the reaction H2* → 2 H* on Rh(111) precovered with 9.9 O per nm², 1.01 nm² cell / r2SCAN+rVV10//rev-vdW-DF2 (remark: the same calculation in rev-vdW-DF2 missed its lab check on clean surfaces' barriers; the layer rearranges into a higher form than its reference, and a lower one may exist; the search may have missed a lower arrangement of the layer; getting through the layer probably has a higher barrier; the slab's lower magnetic state isn't used) / activation energy from the adsorbed reactant: 0.23 eV / reverse reaction barrier with respect to separately adsorbed products: 0.47 eV / apparent activation energy relative to the gas-phase reactant: 0.15 eV
Hacac* → acac* + H* on the Ru(10-15) surface, Hacac: acetylacetone (enol), acac: acetylacetonate / rev-vdW-DF2 (remark: this method missed its lab check) / activation energy from the adsorbed reactant: 0.62 eV / apparent activation energy relative to the gas-phase reactant: -1.79 eV
elementary step CHCHO* + * → C2H2* + O* on Mo(321) / optB88-vdW//rev-vdW-DF2 (remark: the same calculation in rev-vdW-DF2 missed its lab check) / activation energy from the adsorbed reactant: 0.35 eV
the reaction CH2CHCCH* → CHCHCCH* + H* on Ir(211) / optB88-vdW//rev-vdW-DF2 (remark: the same calculation in rev-vdW-DF2 missed its lab check) / activation energy from the adsorbed reactant: 0.74 eV / apparent activation energy relative to the gas-phase reactant: -3.22 eV